First-principles data

K substituted at the Ta position in non-crystalline Ta4N5, unweighted average over sites / RPBE on r2SCAN geometries (remark: not checked against measurements; a learned potential made the glass; only 1 site gave a value; sites were chosen for an easy hop of the host's atom) / migration energy for exchange with a neighbouring Ta vacancy 2.93 eV